Computed values

r2SCAN+rVV10//rev-vdW-DF2 run on Ti5Si3 in P63/mcm, (10-10) surface, outer planes as cut: Ti2Si2/Ti2/Ti2/Si2 at depths of 0.0/1.6/2.2/2.5 Å (remark: not checked against measurements) finished: surface energy (at mid-range chemical potentials) = 2.5 J/m²
r2SCAN-D4//ωB97X-D3(BJ) run on gas-phase dissociative electron attachment e⁻ + InCl(OiPr) → InCl + OiPr⁻ (remark: not checked against measurements) finished: thermochemical threshold energy at 0 K = -0.45 eV
harmonic transition-state theory on rev-vdW-DF2 run on elementary step H2O* + Br* → HBr* + OH* on Mo(321) (remark: this method missed its lab check on barriers) finished: log10 of the forward rate constant in s⁻¹ (200 °C, per site at unit coverages) = 1.1, log10 of the forward rate constant in s⁻¹ (300 °C, per site at unit coverages) = 2.9, log10 of the forward rate constant in s⁻¹ (400 °C, per site at unit coverages) = 4.3, log10 of the backward rate constant in s⁻¹ (300 °C, per site at unit coverages) = 11.0
r2SCAN run on hafnon (HfSiO4), pair made of a hydrogen interstitial defect and oxygen-site fluorine, in the q = 0 charge state finished: Bader charge of O (mean over 3 atoms 2.8 Å from the defect's centre) = -1.47 e, Bader charge of O (mean over 2 atoms 3.2 Å from the defect's centre) = -1.47 e, Bader charge of O (one atom 3.3 Å from the defect's centre) = -1.48 e, Bader charge of Si (one atom 3.4 Å from the defect's centre) = 3.18 e, Bader charge of Hf (one atom 4.0 Å from the defect's centre) = 2.73 e, Bader charge of O (one atom 4.2 Å from the defect's centre) = -1.47 e
scalar-relativistic MP2 run on isolated neutral Tc–Hf atom pair, ΔE = E_pair − ΣE_atom, lowest electronic state identified (remark: not checked against measurements; lacks spin-orbit coupling, which matters here; less sure, as one determinant describes the pair poorly; far from CCSD(T), as second order isn't enough) finished: interaction energy (1.4 Å apart) = 18.76 eV, interaction energy (1.5 Å apart) = 7.243 eV, interaction energy (1.6 Å apart) = 0.350 eV, interaction energy (1.8 Å apart) = -4.281 eV
RPBE//rev-vdW-DF2 run on TiCpCl3 adsorbed on Si-terminated C54-TiSi2(111) precovered with 8.8 Cl per nm², slab area 1.36 × 10⁻¹⁴ cm² per cell (remark: the same calculation in rev-vdW-DF2 missed its lab check on clean surfaces; the surface itself rearranges; the layer rearranges into a lower form than its reference; the search may have missed a lower arrangement of the layer; may include a further rebuilding of the surface) finished: adsorption energy (negative if bound) = 0.32 eV, change in adsorption energy from the clean surface (positive if weaker) = -0.04 eV
r2SCAN run on Ga2O3 (gallium oxide) in C2/m, monoclinic β-Ga₂O₃ type, a > c > b, β = 104°, under uniaxial compressive stress along [010] finished: strain energy (at 0.8% compressive strain) = 0.6 meV/atom, strain energy (at 2% compressive strain) = 3.9 meV/atom, strain energy (at 4% compressive strain) = 16.4 meV/atom, strain energy (at 6% compressive strain) = 38.5 meV/atom, strain energy (at 8% compressive strain) = 71.4 meV/atom, strain energy (at 10% compressive strain) = 116.4 meV/atom
LAK on r2SCAN geometries run on amorphous InGaZnO4 quenched at 3 K/ps, In atom (with a share of the trapped electrons; neighbours O at 2.11, 2.26, 2.28 and 2.52 Å; nearest metal Ga at 2.64 Å; 2.87 Å from the defect) at interstitial H (charge -1; as a hydroxyl; nearest metals Ga at 2.4 Å, Ga at 2.4 Å, In at 2.6 Å, In at 2.7 Å and In at 2.9 Å) (remark: such values missed their lab check, which had only other elements; a learned potential made the glass; metals trap two of the electrons, and in HSE06 such forms are almost never as stable as charge +1) finished: quadrupole coupling C_Q of ¹¹⁵In = -430 MHz, field-gradient asymmetry η = 0.62
r2SCAN+rVV10 run on tricarbonyl(1,3-cyclohexadiene)ruthenium adsorbed on dried amorphous SiO2, with strained, exposed Si and 1.4 free OH per nm², coverage 0.69 per nm², intact (remark: one small patch, and a learned potential made the glass; the surface is metastable, as it has a lower form) finished: net Bader charge on the adsorbate = 0.01 e, vacuum level shift on adsorption = -0.09 eV
r2SCAN on r2SCAN+rVV10 geometries run on clean W(110), surface W atom (bonded to 10 W, and to Cl and B of the adsorbate; 0.1 Å above the adsorbate-free surface's top heavy atom; one of 3 alike) beside intact adsorbed BCl3, θ = 0.88 nm⁻² (remark: at best metastable, as a reacted form is lower) finished: Bader charge of W (ground state) = 0.22 e, Bader charge of W (with the core hole, counting its charge) = -0.36 e, range of the initial-state W 4f7/2 shifts over the like atoms (highest less lowest) = 0.15 eV
LDA run on wurtzite AlN doped with 4.17% Yb on the cation sites, cell and ions relaxed to zero stress, single Al46Yb2N48 SQS cell (remark: not checked against measurements) finished: lattice constant a = 3.114 Å, lattice constant c = 4.966 Å
HSE06 ΔSCF on r2SCAN geometries run on BN in F-43m, vacancy of N, charge -1, atom: B with 3 N at 1.54 to 1.80 Å and 1 B at 2.01 Å, 1.5 Å from the defect (remark: such values missed their lab check, which had only other elements) finished: core-level B 1s binding-energy shift (relative to the perfect crystal) = -1.86 eV
LAK on r2SCAN geometries run on a-InZnO (In:Zn = 1:3), Zn atom (bonded to 4 O; 2.96 Å from the defect) at interstitial H (charge -1; as H on metal; nearest metals Zn at 1.6 Å, Zn at 1.9 Å, In at 2.9 Å, Zn at 3.0 Å and Zn at 3.0 Å) (remark: such values missed their lab check; a learned potential made the glass; usually not the lowest form at this charge) finished: quadrupole coupling C_Q of ⁶⁷Zn = -22.7 MHz
PBE0-D3(BJ) run on the gas-phase reaction InCp + H2O → In(OH) + CpH (remark: not checked against measurements) finished: reaction enthalpy at 298 K = 73.6 kJ/mol, reaction entropy at 298 K and 1 bar = 28 J/(mol K)
r2SCAN run on P42/nmc HfO2 with 6.25 cation% Si layered plane by plane into adjacent cation planes normal to the polar phase's c-axis, no external stress, supercell composition Hf30Si2O64 (remark: not checked against measurements; the tetragonal cell is distorted, and is tetragonal only on average) finished: shortest edge of the pseudocubic cell = 5.031 Å, middle edge of the pseudocubic cell = 5.057 Å, longest edge of the pseudocubic cell = 5.214 Å
PBE0-D3(BJ)//ωB97X-D3(BJ) run on the gas-phase dissociation BaH2 → BaH + H (remark: not checked against measurements) finished: bond dissociation energy at 0 K = 2.32 eV
r2SCAN+rVV10 run on SiH3 adsorbed on the clean, buckled-dimer Si(100)-p(2×2) surface, associative (non-dissociative) adsorption at 0.85 nm⁻² (remark: at best metastable, as a reacted form is lower in r2SCAN+rVV10) finished: deformation energy of the surface = 0.39 eV, deformation energy of the adsorbate = 0.01 eV, interaction energy of the deformed adsorbate and surface = -3.19 eV, nonlocal dispersion term of the adsorption energy = -0.13 eV, zero-point energy change on adsorption = 0.10 eV, highest harmonic wavenumber of the adsorbate = 2218 cm-1
r2SCAN run on polar orthorhombic (Pca21) ZrO2 with La on 6.25% of the cation sites and Nb on 6.25% of the cation sites, stress-free, one quasi-random Zr28La2Nb2O64 cell, single domain, axis 1 the long one and 3 along the polarization as counted from fluorite (remark: not checked against measurements) finished: elastic constant C11 = 302 GPa, elastic constant C22 = 366 GPa, elastic constant C33 = 355 GPa, elastic constant C23 = 123 GPa, elastic constant C13 = 90 GPa, elastic constant C12 = 118 GPa
B2GP-PLYP-D3(BJ)//ωB97X-D3(BJ) run on the gas-phase dissociative electron attachment e⁻ + Al(NCO)2 → Al(NCO) + NCO⁻ (remark: not checked against measurements) finished: thermochemical threshold energy at 0 K = -0.23 eV
r2SCAN+rVV10 run on amorphous Si3N4 with 4.3 NH2 and 4.3 NH per nm², reaction N-H* + HfCp(NMe2)3 → N-Hf(C5H5)(NMe2)2* + HNMe2 (HfCp(NMe2)3 = (cyclopentadienyl)tris(dimethylamido)hafnium) at a full inhibitor layer of butyltrihydroxysilane (bound by Si(nBu)(OH)3 + NH2* → SiC4H11O3* + NH3; 3.4 per nm²), less one molecule per cell,, 1.16 nm² cell (remark: not checked against measurements; its edge-sharing tetrahedra may be unusually reactive; one patch of a glass that a learned potential made; the reference layer relaxed to a lower form; the slab has a lower form) finished: reaction energy (from the separated reactants to the adsorbed products) = 1.04 eV, reaction energy (from the separated reactants to the separated products) = 0.75 eV
r2SCAN+rVV10 run on NH3 on clean Ni(111), associative (non-dissociative) adsorption at 1.20 nm⁻² (remark: this method missed its lab check) finished: adsorption energy (negative if bound) = -1.06 eV
r2SCAN run on trigonal YOF, oxygen-site hydrogen (remark: this charge state isn't settled) finished: distance from the H atom to its nearest neighbour, Y (charge -2) = 2.22 Å, displacement of the H atom from the lattice site (charge -2) = 1.78 Å, distance from the H atom to its nearest neighbour, Y (charge -3) = 2.20 Å, displacement of the H atom from the lattice site (charge -3) = 1.79 Å
RPBE//r2SCAN+rVV10 run on fluorinated monoclinic HfO2(-111), with 18.3 F per nm², ligand transfer F* + BCl3 → Cl* + BFCl2, which hands Cl to a top Hf atom (originally bonded to 5 F and 3 O), 1.31 nm² cell (remark: r2SCAN+rVV10 missed its lab check on barriers; a lower path may exist; a surface atom is also pulled from its site; the starting site has a lower form; the surface is metastable, as it has a lower form) finished: activation barrier (from the adsorbed state) = 0.50 eV, transition-state energy (relative to the separated reactants) = 0.84 eV, reverse barrier (from the adsorbed products) = 1.13 eV
r2SCAN-D4/SMD//B3LYP-D4 run on neutral hydrolysis of the P–O bond in PO(OH)2-OPO(OH)2 (a cluster model of phosphosilicate glass) in aqueous solution, +3 explicit H2O, pure H2O, direct, no adduct (remark: this method missed its lab check; the change with temperature is unreliable) finished: log10 of the Eyring rate per bond in s⁻¹ (80 °C, in pure water) = -2.4, log10 of the Eyring rate per bond in s⁻¹ (160 °C, in pure water) = 0.4
scalar-relativistic r2SCAN run on an isolated pair of neutral Sb and Te atoms, lowest electronic state found, spin-unrestricted finished: expectation value of S² (2.4 Å apart) = 0.76
rev-vdW-DF2 run on Hf in place of one Ru atom 0.8 Å below the stepped Ru(10-15) surface finished: height of Hf above the clean surface's top atoms = -0.41 Å, displacement of Hf from the lattice site = 0.36 Å, distance from Hf to the nearest Ru = 2.69 Å, Bader charge of Hf = 1.36 e, largest displacement of a host atom = 0.07 Å
r2SCAN on HSE06 geometries run on wurtzite GaN in P63mc, Al on Ga's site next to interstitial N, charge +1, spin 1, about Cs symmetry, nucleus: Ga with 4 N at 1.92 to 1.95 Å, 4.56 Å from the atom with the most spin, mean of 2 alike (remark: the isotropic part lacks core polarization; in a test radical the isotropic part was over 25% off the all-electron value) finished: isotropic ⁶⁹Ga hyperfine coupling a = 7.21 MHz, axial ⁶⁹Ga hyperfine coupling b (A∥ = a + 2b) = 1.06 MHz
optB88-vdW//rev-vdW-DF2 run on CH3CHCHC surface species on ScSi(010) with Sc and Si in the topmost layer (axis lengths c < a < b) (remark: the same calculation in rev-vdW-DF2 missed its lab check; the program warned about an electronic state) finished: formation energy (against CH4(g) and H2(g)) = 3.66 eV
r2SCAN run on α-Al2O3, pair made of the aluminum vacancy and oxygen-site fluorine, in the q = -2 charge state finished: Bader charge of Al (one atom 0.9 Å from the defect's centre) = 2.51 e, Bader charge of O (mean over 2 atoms 1.5 Å from the defect's centre) = -1.67 e, Bader charge of O (one atom 2.1 Å from the defect's centre) = -1.67 e, Bader charge of O (one atom 2.2 Å from the defect's centre) = -1.67 e, Bader charge of O (mean over 2 atoms 2.6 Å from the defect's centre) = -1.67 e, Bader charge of Al (one atom 2.8 Å from the defect's centre) = 2.52 e
B2GP-PLYP-D3(BJ)//ωB97X-D3(BJ) run on gas-phase dissociative ionization e⁻ + ZrCl3(NMe2) → ZrCl3⁺ + NMe2 + 2 e⁻ (remark: not checked against measurements) finished: thermochemical threshold energy at 0 K = 11.83 eV
rev-vdW-DF2 run on surface reaction NiCl2* + SiCl3* ⟶ NiCl* + SiCl4* on the Ni/Si-terminated NiSi(111) slab (remark: this method puts whole depositions too far uphill) finished: reaction energy (each species adsorbed separately) = 0.79 eV
HSE06 on r2SCAN+rVV10 geometries run on Zr-substituted Pbca HfO2 (antipolar orthorhombic), Zr/(all cations) = 50%, cell and ions relaxed to zero stress, single Hf16Zr16O64 SQS cell finished: computed band gap (counting any defect levels) = 5.7 eV